Computed values

r2SCAN+rVV10 run on AlN(10-10) on top of NaNO3(10-14) finished: W_sep = 1.12 J/m2, d_min (film–substrate) = 1.94 angstrom, interface dipole potential = 1.15 eV
r2SCAN+rVV10 run on Fm-3m NaI(100) on P42/mnm GeO2(100) finished: W_sep = 0.412 J/m2, d_min (film–substrate) = 2.43 angstrom, interface dipole potential = -0.107 eV
r2SCAN+rVV10 run on AlF3(10-14) on top of CaF2(110) finished: W_sep = 1.15 J/m2, d_min (film–substrate) = 1.75 angstrom, interface dipole potential = 3.87 eV
r2SCAN+rVV10 run on LaBi(100) on top of SnO2(100), coincidence cell 2 (remark: this method failed a lab check: work of separation) finished: W_sep = 1.63 J/m2
r2SCAN+rVV10 run on Pd(111) on top of tetragonal MoO2(101) finished: W_sep = 2.55 J/m2, d_min (film–substrate) = 2.11 angstrom
r2SCAN+rVV10 run on Bi3Se4(0001) on top of MoO3(100) (remark: this method failed a lab check: work of separation) finished: W_sep = 0.304 J/m2
r2SCAN+rVV10 run on CaHBr(001) on top of Sr2Nb2O7(010) finished: W_sep = 0.371 J/m2, d_min (film–substrate) = 3.20 angstrom, interface dipole potential = 0.275 eV
r2SCAN+rVV10 run on Sm(0001) on top of BP(110) (remark: this method failed a lab check: work of separation) finished: W_sep = 2.85 J/m2
r2SCAN+rVV10 run on P63mc ZnO(11-20) on Cm InGa3N4(010) [wurtzite (11-20)] finished: W_sep = 3.18 J/m2, d_min (film–substrate) = 1.94 angstrom, interface dipole potential = 0.0629 eV
r2SCAN+rVV10 run on F-43m ZnS(110) on F-43m AlP(110) finished: W_sep = 1.86 J/m2, d_min (film–substrate) = 2.32 angstrom, interface dipole potential = -0.149 eV
r2SCAN+rVV10 run on Fm-3m Ag(100) on P42/mnm SnO2(110) (remark: this method failed a lab check: work of separation) finished: W_sep = 1.30 J/m2
r2SCAN+rVV10 run on Li2Te(110) on top of Li2S(110), coincidence cell 4 finished: W_sep = 0.402 J/m2, d_min (film–substrate) = 2.44 angstrom, interface dipole potential = 0.102 eV
r2SCAN+rVV10 run on R-3m RbLuS2(10-14) on P63/m LaBr3(10-10) finished: W_sep = 0.340 J/m2, d_min (film–substrate) = 2.82 angstrom, interface dipole potential = -1.11 eV
r2SCAN+rVV10 run on Sn2S3(001) on top of Lu2SiO5(11-1) finished: W_sep = 0.691 J/m2, d_min (film–substrate) = 2.28 angstrom, interface dipole potential = 1.05 eV
r2SCAN+rVV10 run on TaS2(0001) on top of hexagonal GaN(0001)B, coincidence cell 3 (remark: this method failed a lab check: work of separation) finished: W_sep = 0.870 J/m2
r2SCAN+rVV10 run on KBiS2(10-14) on top of MoSe2(0001) finished: W_sep = 0.350 J/m2, d_min (film–substrate) = 3.46 angstrom, interface dipole potential = -0.315 eV
r2SCAN+rVV10 run on Pnma BaCeO3(001) on F-43m SiC(110) finished: W_sep = 2.18 J/m2, d_min (film–substrate) = 1.67 angstrom, interface dipole potential = -2.28 eV
r2SCAN+rVV10 run on Pt3Ge(101) on top of SnO2(101) (remark: this method failed a lab check: work of separation) finished: W_sep = 2.04 J/m2
r2SCAN+rVV10 run on MoP(10-10) on top of 4H SiC(10-10) (remark: this method failed a lab check: work of separation) finished: W_sep = 3.14 J/m2
r2SCAN+rVV10 run on rhombohedral MoS2(0001) on top of Al4SiC4(10-10) finished: W_sep = 0.910 J/m2, d_min (film–substrate) = 1.79 angstrom, interface dipole potential = 0.875 eV
r2SCAN+rVV10 run on Fm-3m Pt(111) on Im-3m Na(111), fit 4 finished: W_sep = 2.19 J/m2, d_min (film–substrate) = 2.69 angstrom, contact potential = 3.12 eV
r2SCAN+rVV10 run on TaS2(0001) on top of ZrRu(110) finished: W_sep = 2.60 J/m2, d_min (film–substrate) = 2.31 angstrom, contact potential = 1.75 eV
r2SCAN+rVV10 run on TiAl(101) on top of Hf(0001) finished: W_sep = 3.82 J/m2, d_min (film–substrate) = 2.75 angstrom, contact potential = -0.197 eV
r2SCAN+rVV10 run on Na2Se(110) on top of Mg2Sn(110), coincidence cell 3 finished: W_sep = 1.07 J/m2, d_min (film–substrate) = 2.84 angstrom, interface dipole potential = -1.78 eV